PBEsol gives Nb$_2$Y$_5$LaO$_{14}$ (space group C2/m, No. 12) an average distance d$_{avg}$ from La to the 4 nearest atoms of 2.429 Å and an average distance d$_{avg}$ from Y to the 4 nearest atoms of 2.258 Å.